Formula & Space group & Method & Remark & Transverse speed of sound in a polycrystal [km/s] & Elastic Debye temperature [K] \\
\hline
La2AgMg & Amm2 & vdW-DF & doubtful: it relaxed to a cell whose proportions differ from the given one's by over 8% & 1.475 & 156.8 \\